1. orthorhombic Ga3AlP2As2 [Fmm2], under +5.4% shear between [010] and [001]: DFT (LDA) energy relative to the unstrained cell 11.59 meV/atom, shear stress 3.247 GPa